Calculated properties

Within r²SCAN + T-matrix and Boltzmann transport, Ti on Zn's site in ZnInGaO4 [R3m] (ordered model, charge +2, no free-carrier scattering, 1e20 defects/cm³) (remark: this method missed its lab check on dopants that give free carriers; the defect's scattering is probably a little low; the real, disordered material conducts heat much less well) is found to have a κ<sub>L</sub> (⊥ c, 300 K) of 23.5 W m⁻¹ K⁻¹ and a lattice thermal conductivity along the c axis at 300 K of 17.6 W m⁻¹ K⁻¹.